Computed values

monoclinic K3Fe(CN)6 (P21/c)
functional: r²SCAN
mean Fe spin magnetic moment including the spin polarization it induces: 1 Bohr magnetons

Rh2AsO6 (P42/mnm)
functional: r²SCAN
mean Rh spin magnetic moment including the spin polarization it induces: 0.47 Bohr magnetons